MoP2O7 (space group Pa-3) by r²SCAN+U → density 3.16 g/cm3
tetragonal Y2Pd14B5 (space group I41/amd) by r2SCAN meta-GGA → density 9.89 g/cm3
Au4Ga3 (space group I4/mmm) by r2SCAN meta-GGA → density 13.6 g/cm3
CaGa2O(BO3)2 (space group R32) by r2SCAN meta-GGA → density 3.15 g/cm3